DFT results

gas-phase reaction ZrI → Zr + I
functional: a collision-limit estimate on CCSD(T)//PBE0-D3(BJ)
remark: not checked against measurements; spin-orbit coupling is treated only roughly; a ground state's spin is unsure
log10 k∞ (s⁻¹), upper bound, 200 °C: -18.6
log10 k∞ (s⁻¹), upper bound, 300 °C: -12.9
log10 k∞ (s⁻¹), upper bound, 400 °C: -8.8

gas-phase reaction SnFCl3 → SnFCl2 + Cl
functional: a collision-limit estimate on CCSD(T)//PBE0-D3(BJ)
remark: not checked against measurements
log10 k∞ (s⁻¹), upper bound, 200 °C: -20.9
log10 k∞ (s⁻¹), upper bound, 300 °C: -14.2
log10 k∞ (s⁻¹), upper bound, 400 °C: -9.5

the gas-phase reaction SiF3(NCO) → SiF3 + NCO
functional: a collision-limit estimate on r²SCAN-D4//PBE0-D3(BJ)
remark: not checked against measurements
log10 k∞ (s⁻¹), upper bound, 200 °C: -38.3
log10 k∞ (s⁻¹), upper bound, 300 °C: -28.4
log10 k∞ (s⁻¹), upper bound, 400 °C: -21.5

gas-phase reaction Sn(NEt2)2 → Sn(NEt2) + NEt2
functional: a collision-limit estimate on ωB97M-V//PBE0-D3(BJ)
remark: not checked against measurements
log10 k∞ (s⁻¹), upper bound, 200 °C: -6.4
log10 k∞ (s⁻¹), upper bound, 300 °C: -1.7
log10 k∞ (s⁻¹), upper bound, 400 °C: 1.5

the gas-phase reaction As(hmds)3 → As(hmds)2 + hmds, hmds: bis(trimethylsilyl)amido
functional: a collision-limit estimate on ωB97M(2)//PBE0-D3(BJ)
remark: not checked against measurements
log10 k∞ (s⁻¹), upper bound, 200 °C: -2.6
log10 k∞ (s⁻¹), upper bound, 300 °C: 2.1
log10 k∞ (s⁻¹), upper bound, 400 °C: 5.3

gas-phase reaction Sc(dmap)3 → Sc(dmap)2 + dmap, dmap: 1-dimethylamino-2-propoxo
functional: a collision-limit estimate on ωB97M-V//PBE0-D3(BJ)
remark: not checked against measurements; the functionals disagree widely
log10 k∞ (s⁻¹), upper bound, 200 °C: -36.3
log10 k∞ (s⁻¹), upper bound, 300 °C: -26.1
log10 k∞ (s⁻¹), upper bound, 400 °C: -18.9

gas-phase reaction [LaCl3]2 → 2 LaCl3
functional: a collision-limit estimate on PBE0-D3(BJ)
remark: not checked against measurements
log10 k∞ (s⁻¹), upper bound, 200 °C: -1.8
log10 k∞ (s⁻¹), upper bound, 300 °C: 1.9
log10 k∞ (s⁻¹), upper bound, 400 °C: 4.5

gas-phase reaction InH2(CF3) → InH2 + CF3
functional: a collision-limit estimate on r²SCAN-D4//PBE0-D3(BJ)
remark: not checked against measurements
log10 k∞ (s⁻¹), upper bound, 200 °C: -9.3
log10 k∞ (s⁻¹), upper bound, 300 °C: -4.7
log10 k∞ (s⁻¹), upper bound, 400 °C: -1.5

gas-phase reaction MgClI → MgCl + I
functional: a collision-limit estimate on CCSD(T)//PBE0-D3(BJ)
remark: not checked against measurements
log10 k∞ (s⁻¹), upper bound, 200 °C: -19.8
log10 k∞ (s⁻¹), upper bound, 300 °C: -13.5
log10 k∞ (s⁻¹), upper bound, 400 °C: -9.1

gas-phase reaction Rh(Me-amd)(cod) → Rh(cod) + Me-amd, Me-amd: N,N'-dimethylacetamidinato, cod: 1,5-cyclooctadiene
functional: a collision-limit estimate on PBE0-D3(BJ)
remark: not checked against measurements
log10 k∞ (s⁻¹), upper bound, 200 °C: -19.4
log10 k∞ (s⁻¹), upper bound, 300 °C: -12.4
log10 k∞ (s⁻¹), upper bound, 400 °C: -7.4

the gas-phase reaction SiH3(NEt2) → SiH2(NEt2) + H
functional: a collision-limit estimate on ωB97M-V//PBE0-D3(BJ)
remark: not checked against measurements
log10 k∞ (s⁻¹), upper bound, 200 °C: -24.5
log10 k∞ (s⁻¹), upper bound, 300 °C: -17.3
log10 k∞ (s⁻¹), upper bound, 400 °C: -12.2

gas-phase reaction V(nPr)4 → V(nPr)3 + nPr
functional: a collision-limit estimate on PBE0-D3(BJ)
remark: not checked against measurements
log10 k∞ (s⁻¹), upper bound, 200 °C: -0.4
log10 k∞ (s⁻¹), upper bound, 300 °C: 3.2
log10 k∞ (s⁻¹), upper bound, 400 °C: 5.7

the gas-phase reaction SiCl3I → SiCl2I + Cl
functional: a collision-limit estimate on PBE0-D3(BJ)
remark: not checked against measurements
log10 k∞ (s⁻¹), upper bound, 200 °C: -29.7
log10 k∞ (s⁻¹), upper bound, 300 °C: -21.4
log10 k∞ (s⁻¹), upper bound, 400 °C: -15.6

gas-phase reaction SiF2(OH)2 → SiF(OH)2 + F
functional: a collision-limit estimate on PBE0-D3(BJ)
remark: not checked against measurements
log10 k∞ (s⁻¹), upper bound, 200 °C: -54.9
log10 k∞ (s⁻¹), upper bound, 300 °C: -42.3
log10 k∞ (s⁻¹), upper bound, 400 °C: -33.4

the gas-phase reaction SiF3(OCH2CF3) → SiF3 + OCH2CF3
functional: a collision-limit estimate on r²SCAN-D4//PBE0-D3(BJ)
remark: not checked against measurements
log10 k∞ (s⁻¹), upper bound, 200 °C: -34.3
log10 k∞ (s⁻¹), upper bound, 300 °C: -24.9
log10 k∞ (s⁻¹), upper bound, 400 °C: -18.2

the gas-phase reaction WEt6 → WEt5 + Et
functional: a collision-limit estimate on PBE0-D3(BJ)
remark: not checked against measurements
log10 k∞ (s⁻¹), upper bound, 200 °C: 9.8
log10 k∞ (s⁻¹), upper bound, 300 °C: 11.9

gas-phase reaction ZrEt3 → ZrEt2 + Et
functional: a collision-limit estimate on PBE0-D3(BJ)
remark: not checked against measurements; a ground state's spin is unsure
log10 k∞ (s⁻¹), upper bound, 200 °C: -10.6
log10 k∞ (s⁻¹), upper bound, 300 °C: -5.6
log10 k∞ (s⁻¹), upper bound, 400 °C: -2.0

gas-phase reaction GaMe2(NEt2) → GaMe2 + NEt2
functional: a collision-limit estimate on ωB97M(2)//PBE0-D3(BJ)
remark: not checked against measurements
log10 k∞ (s⁻¹), upper bound, 200 °C: -17.7
log10 k∞ (s⁻¹), upper bound, 300 °C: -11.2
log10 k∞ (s⁻¹), upper bound, 400 °C: -6.6

gas-phase reaction [Ag(Me-amd)]2 → 2 Ag(Me-amd), Me-amd: N,N'-dimethylacetamidinato
functional: a collision-limit estimate on ωB97M-V//PBE0-D3(BJ)
remark: not checked against measurements; unsure, as CCSD(T) disagrees
log10 k∞ (s⁻¹), upper bound, 200 °C: -10.2
log10 k∞ (s⁻¹), upper bound, 300 °C: -4.7
log10 k∞ (s⁻¹), upper bound, 400 °C: -0.8

gas-phase reaction BH2I → BHI + H
functional: a collision-limit estimate on ωB97M(2)//PBE0-D3(BJ)
remark: not checked against measurements
log10 k∞ (s⁻¹), upper bound, 200 °C: -31.2
log10 k∞ (s⁻¹), upper bound, 300 °C: -22.7
log10 k∞ (s⁻¹), upper bound, 400 °C: -16.8

gas-phase reaction P(tBu)3 → P(tBu)2 + tBu
functional: a collision-limit estimate on CCSD(T)//PBE0-D3(BJ)
remark: not checked against measurements
log10 k∞ (s⁻¹), upper bound, 200 °C: -3.4
log10 k∞ (s⁻¹), upper bound, 300 °C: 0.9
log10 k∞ (s⁻¹), upper bound, 400 °C: 4.0

gas-phase reaction AgCl(NCMe) → AgCl + MeCN, NCMe: acetonitrile
functional: a collision-limit estimate on ωB97M(2)//PBE0-D3(BJ)
remark: not checked against measurements
log10 k∞ (s⁻¹), upper bound, 200 °C: 4.2
log10 k∞ (s⁻¹), upper bound, 300 °C: 6.5
log10 k∞ (s⁻¹), upper bound, 400 °C: 8.1

gas-phase reaction ZrCpF3 → ZrCpF2 + F
functional: a collision-limit estimate on ωB97M-V//PBE0-D3(BJ)
remark: not checked against measurements
log10 k∞ (s⁻¹), upper bound, 200 °C: -50.7
log10 k∞ (s⁻¹), upper bound, 300 °C: -38.7
log10 k∞ (s⁻¹), upper bound, 400 °C: -30.3

gas-phase reaction SbMe2(OMe) → SbMe2 + OMe
functional: a collision-limit estimate on ωB97M(2)//PBE0-D3(BJ)
remark: not checked against measurements
log10 k∞ (s⁻¹), upper bound, 200 °C: -14.5
log10 k∞ (s⁻¹), upper bound, 300 °C: -8.8
log10 k∞ (s⁻¹), upper bound, 400 °C: -4.8